First-principles data

Compound  System  Functional  Remark  Result
Li/β-Ga2O3 (001) contact  -  r²SCAN with HSE06 band edges  this method failed its lab check  electron barrier -0.11 eV; hole barrier 4.29 eV
a-Hf0.5Y0.5O1.07N0.46/GaN  -  r²SCAN with hybrid band edges  a learned potential made the glass; this method failed a lab check: barrier for electrons  electron barrier 1.302 eV
amorphous Ga0.6Ta0.4O1.9 on monolayer MoSe2  -  r²SCAN with hybrid band edges  a learned potential made the glass; this method failed its lab check  electron barrier 0.911 eV; hole barrier 3.182 eV
face-centered cubic Pd (111)/tetragonal TeO2 (101) stack  -  r²SCAN+rVV10 with HSE06 band edges  this method failed a lab check: a barrier's change between two metals on one substrate  electron barrier 1.91 eV; hole barrier 2.21 eV
Pd in place of Ti at the interface of TiSi(111) on Si(001)  1.12×10¹⁴ per cm²  HSE06 hybrid DFT  another sort of site lies lower; an idealized interface; the same calculation in r2SCAN failed its lab check  electron barrier 0.56 eV; hole barrier 0.59 eV
PdSi/6H-SiC (0001) contact  -  r²SCAN with HSE06 band edges  this method failed its lab check  electron barrier 1.41 eV; hole barrier 1.50 eV
tetragonal Hf3Te2 (001)/t-HfO2 (001) stack  -  r²SCAN+rVV10 with HSE06 band edges  this method failed a lab check: a barrier's change between two metals on one substrate  electron barrier 2.10 eV; hole barrier 4.21 eV
Td-WTe2/single-layer WS2 junction  -  r²SCAN+rVV10 with HSE06 band edges  this method failed a lab check: a barrier's change between two contacts, against spectra  electron barrier 0.852 eV; hole barrier 1.214 eV
Nb (110) bonded to HfO2 (001) (baddeleyite type)  -  r²SCAN+rVV10 with HSE06 band edges  -  electron barrier 1.40 eV
P4/mmm TiAl(101) on P63/mmc InGaO3(0001)  -  r²SCAN+rVV10 with HSE06 band edges  this method failed a lab check: a barrier's change between two metals on one substrate  electron barrier -0.16 eV; hole barrier 3.46 eV
orthorhombic YGe (001)/monoclinic La2Si2O7 (001) stack  -  r²SCAN+rVV10 with HSE06 band edges  this method failed a lab check: a barrier's change between two metals on one substrate  electron barrier 2.32 eV; hole barrier 4.63 eV
LaRh2 on Si(111)  -  r²SCAN with HSE06 band edges  this method failed its lab check  electron barrier 0.62 eV; hole barrier 0.50 eV
HfAl3/4H-SiC (0001) contact  -  r²SCAN with HSE06 band edges  this method failed its lab check  electron barrier 1.04 eV; hole barrier 2.10 eV
Nb4N5 on BAs(110)  -  r²SCAN with HSE06 band edges  this method failed its lab check  electron barrier 1.46 eV; hole barrier 0.30 eV
Ni3Si/Si (111) contact, with B segregated at the interface  -  r²SCAN with HSE06 band edges  this method failed its lab check  electron barrier 0.68 eV; hole barrier 0.44 eV
PtSb/GaAs (001) contact  -  r²SCAN with HSE06 band edges  this method failed its lab check  electron barrier 0.67 eV; hole barrier 0.56 eV